1. Mg5ZnIn8 [I-4]: r²SCAN permittivity at 633 nm (ε1) -33, permittivity at 633 nm (ε2) 24
2. Ba₂Pt₃Ga₅ [Ibam]: r²SCAN permittivity at 633 nm (ε1) -6.5, permittivity at 633 nm (ε2) 15
3. La3Ru2Pd2Ge4 [Immm]: r²SCAN permittivity at 633 nm (ε1) 5.1, permittivity at 633 nm (ε2) 13
4. MgZr2In [I4/mmm]: r²SCAN permittivity at 633 nm (ε1) 2.2, permittivity at 633 nm (ε2) 17